Formula  Space group  Case  Functional  Remark  Result
TlVO3  Pbcm  -  HSE06  -  calculated Eg 3.94 eV
Sr2FeTaO6  P4/mmm  +1.6% uniaxial strain along [100], other dimensions held  r2SCAN  -  average distance from each atom to its closest neighbor 2.114 Å; shortest O–X distance (X in the first shell) 1.956 Å; longest O bond length in the first coordination shell 2.094 Å
MgNiFe4O8  R3m  at 3 GPa  PBE  -  unit-cell parameter a 5.939 Å; lattice parameter c 14.45 Å; volumetric mass density 4.902 g/cm3; average distance from each atom to its closest neighbor 1.941 Å; shortest Ni–X distance (X in the first shell) 2.031 Å; longest Ni bond length in the first coordination shell 2.079 Å
Mg5Zn2S7  Immm  -  vdW-DF-cx  doubtful  directionally averaged hole effective mass (harmonic mean) 0.643 m₀